* Ga4Al12SiAs15 (I-43m): r²SCAN net moment 0.00 μB per atom
* NaLiPt4Al8 (R-3m): r²SCAN net moment 0.00 μB per atom
* PbSiC2 (P-4m2): r²SCAN net moment 0.00 μB per atom
* BaY2SiO3N2 (I4cm): r²SCAN+rVV10 net moment 0.00 μB per atom
* PdSn2 (I4/mcm): r²SCAN net moment 0.00 μB per atom
* NaBa2BiTe (P4/nmm): r²SCAN+rVV10 net moment 0.00 μB per atom
* CaAg5BeAl5Te12 (C2): HSEsol net moment 0.00 μB per atom
* Al6AsP5 (P31m): r²SCAN+rVV10 net moment 0.00 μB per atom
* β-SnF2 (P212121): r²SCAN net moment 0.00 μB per atom
* CsTh2I5 (P1): r²SCAN+rVV10 net moment 0.00 μB per atom
* Ca3Cd2As2S2 (R-3m): r²SCAN+rVV10 net moment 0.00 μB per atom
* Ba2AuO3 (C2/m): r²SCAN+rVV10 net moment 0.00 μB per atom
* SrY2ThTe6 (C2/m): r²SCAN+rVV10 net moment 0.00 μB per atom
* ordered AlAs0.25P0.75 (P63mc): r²SCAN net moment 0.00 μB per atom
* NbSiAs (P4/nmm): r²SCAN net moment 0.00 μB per atom
* tantalum ditelluride (TaTe2) (Pnma): r²SCAN+D4 net moment 0.00 μB per atom
* Na2CaMg(PO4)2 (P21/c): r²SCAN net moment 0.00 μB per atom
* Ir9Si5 (P-3m1): r²SCAN net moment 0.00 μB per atom
* BeZnSi2As4 (I-4): HSE06 net moment 0.00 μB per atom
* BiCu2O4 (I41/a): PBEsol (remark: the magnetic order is undecided) net moment 0.06 μB per atom
* SrH2S4 (P21/c): rev-vdW-DF2 net moment 0.00 μB per atom
* Hg4Ti8N7 (P-3m1): r²SCAN net moment 0.00 μB per atom
* BeWO4 (P63mc): HSE06 net moment 0.00 μB per atom
* Th2Nb2C3 (C2/m): r²SCAN net moment 0.00 μB per atom
* nickel antimonate (NiSb2O6) (P42/mnm): r²SCAN+U net moment 0.00 μB per atom
* LuZr2As3 (Fmmm): r²SCAN net moment 0.00 μB per atom
* Ru4ZnGa2Sn (P4/mmm): r²SCAN+rVV10 (remark: the magnetic order is undecided) net moment 0.11 μB per atom
* CdBeS2 (P41212): r²SCAN+rVV10 net moment 0.00 μB per atom
* LiHg2InS4 (I-4): r²SCAN net moment 0.00 μB per atom
* Ti2Fe2CoAl (P3m1): r²SCAN net moment 0.00 μB per atom
* Li6Mg5Ni14Cu4Bi16 (R-3m): r²SCAN+rVV10 net moment 0.00 μB per atom
* W8Mo5Te26 (Ama2): r²SCAN+rVV10 net moment 0.00 μB per atom